Crystal  Space group  Case  Functional  Result
MnSiCO  #8  +1.5% biaxial strain parallel to (001)  MACE-MPA-0 (machine-learned potential)  energy difference ΔE with respect to the unstrained lattice 4.235 meV atom⁻¹; average in-plane stress (σ<sub>xx</sub> + σ<sub>yy</sub>)/2 (tensile > 0) 3.672 GPa
Mn2FeCo  P4/mmm  +2% uniaxial strain along [001]  MACE-MPA-0 (machine-learned potential)  energy difference ΔE with respect to the unstrained lattice 1.754 meV atom⁻¹; tension-positive uniaxial stress 2.269 GPa
SnZrO3  R3m  +0.5% biaxial strain in the (0001) plane  PET-MAD-S 1.6+D3(BJ) (machine-learned potential)  energy difference ΔE with respect to the unstrained lattice 0.592 meV atom⁻¹; average in-plane stress (σ<sub>xx</sub> + σ<sub>yy</sub>)/2 (tensile > 0) 1.308 GPa
α-silicon nitride  -  ε<sub>biax</sub> = -1.5% in the (11-20) plane, all other strains zero  DFT-PBEsol  energy difference ΔE with respect to the unstrained lattice 8.557 meV atom⁻¹; average in-plane stress (σ<sub>xx</sub> + σ<sub>yy</sub>)/2 (tensile > 0) -8.652 GPa
BiSb3Se2Te4  R3m  +1% biaxial strain in the (0001) plane  PBE+D3(BJ)  energy difference ΔE with respect to the unstrained lattice 1.367 meV atom⁻¹; average in-plane stress (σ<sub>xx</sub> + σ<sub>yy</sub>)/2 (tensile > 0) 0.718 GPa
Ba2TiZrO6  P4/mmm  -2% uniaxial strain along [100]  DFT-PBEsol  energy difference ΔE with respect to the unstrained lattice 4.775 meV atom⁻¹; tension-positive uniaxial stress -5.450 GPa
InAlAsSb  #160  uniaxially strained by -0.5% along [0001]  DFT-PBE  energy difference ΔE with respect to the unstrained lattice 0.198 meV atom⁻¹; tension-positive uniaxial stress -0.420 GPa
W<sub>3</sub>MoS<sub>2</sub>Se<sub>6</sub>  #156  uniaxially strained by -1.2% along [11-20]  PET-OMat-S+D3(BJ) (machine-learned potential)  energy difference ΔE with respect to the unstrained lattice 1.655 meV atom⁻¹; tension-positive uniaxial stress -2.312 GPa
tetragonal potassium niobate  -  +0.75% biaxial strain parallel to (001)  MACE-MPA-0 (machine-learned potential)  energy difference ΔE with respect to the unstrained lattice 1.332 meV atom⁻¹; average in-plane stress (σ<sub>xx</sub> + σ<sub>yy</sub>)/2 (tensile > 0) 2.079 GPa
rock-salt zinc oxide  -  uniaxially strained by +1% along [110]  SevenNet-l3i5+D3(BJ) (machine-learned potential)  energy difference ΔE with respect to the unstrained lattice 0.552 meV atom⁻¹; tension-positive uniaxial stress 1.765 GPa
CdSiMoO<sub>6</sub>  #149  uniaxially strained by +3.6% along [1-100]  BLYP  energy difference ΔE with respect to the unstrained lattice 7.901 meV atom⁻¹; tension-positive uniaxial stress 5.754 GPa
MoFeB  #69  +3% biaxial strain parallel to (001)  SevenNet-0 (machine-learned potential)  energy difference ΔE with respect to the unstrained lattice 16.46 meV atom⁻¹; average in-plane stress (σ<sub>xx</sub> + σ<sub>yy</sub>)/2 (tensile > 0) 7.561 GPa
TiNbAlC  #164  uniaxially strained by -1.2% along [1-100]  DFT-PBEsol  energy difference ΔE with respect to the unstrained lattice 1.972 meV atom⁻¹; tension-positive uniaxial stress -3.667 GPa
Fe<sub>7</sub>Co<sub>3</sub>Pd<sub>3</sub>Ni  #99  ε<sub>biax</sub> = +3.6% in the (001) plane, all other strains zero  MACE-MPA-0 (machine-learned potential)  energy difference ΔE with respect to the unstrained lattice 33.65 meV atom⁻¹; average in-plane stress (σ<sub>xx</sub> + σ<sub>yy</sub>)/2 (tensile > 0) 11.06 GPa
WTiV<sub>2</sub>O<sub>8</sub>  #12  uniaxially strained by +4.5% along [100]  PET-OMat-S (machine-learned potential)  energy difference ΔE with respect to the unstrained lattice 9.410 meV atom⁻¹; tension-positive uniaxial stress 6.042 GPa
Pt2Bi  P4/nmm  +1% biaxial strain in the (100) plane  PET-OMAD-S (machine-learned potential)  energy difference ΔE with respect to the unstrained lattice -0.062 meV atom⁻¹; average in-plane stress (σ<sub>xx</sub> + σ<sub>yy</sub>)/2 (tensile > 0) -0.229 GPa
GaAlAsSb  #156  uniaxially strained by +0.5% along [1-100]  DFT-r2SCAN  energy difference ΔE with respect to the unstrained lattice 0.204 meV atom⁻¹; tension-positive uniaxial stress 0.499 GPa
lanthanum aluminate  #140  uniaxially strained by +1% along [001]  PET-MAD-S 1.6 (machine-learned potential)  energy difference ΔE with respect to the unstrained lattice 0.807 meV atom⁻¹; tension-positive uniaxial stress 2.364 GPa
nevskite (bismuth monoselenide)  -  ε<sub>biax</sub> = +1% in the (0001) plane, all other strains zero  PBE+D3(BJ)  energy difference ΔE with respect to the unstrained lattice 1.987 meV atom⁻¹; average in-plane stress (σ<sub>xx</sub> + σ<sub>yy</sub>)/2 (tensile > 0) 1.079 GPa
Ni<sub>2</sub>GeSi  #26  +3% biaxial strain parallel to (010)  MACE-MPA-0 (machine-learned potential)  energy difference ΔE with respect to the unstrained lattice 14.04 meV atom⁻¹; average in-plane stress (σ<sub>xx</sub> + σ<sub>yy</sub>)/2 (tensile > 0) 5.534 GPa
dicopper tin trisulfide  #8  uniaxially strained by +2% along [100]  SevenNet-l3i5 (machine-learned potential)  energy difference ΔE with respect to the unstrained lattice 1.386 meV atom⁻¹; tension-positive uniaxial stress 1.091 GPa
Ge9Si  R3m  +2.4% biaxial strain in the (0001) plane  Tersoff (force field)  energy difference ΔE with respect to the unstrained lattice 14.34 meV atom⁻¹; average in-plane stress (σ<sub>xx</sub> + σ<sub>yy</sub>)/2 (tensile > 0) 4.112 GPa
MgZnO<sub>2</sub>  #160  uniaxially strained by +2.4% along [11-20]  DFT-PBE  energy difference ΔE with respect to the unstrained lattice 2.474 meV atom⁻¹; tension-positive uniaxial stress 2.709 GPa
rhombohedral barium titanate  -  uniaxially strained by -3.6% along [1-100]  SevenNet-l3i5 (machine-learned potential)  energy difference ΔE with respect to the unstrained lattice 8.309 meV atom⁻¹; tension-positive uniaxial stress -6.619 GPa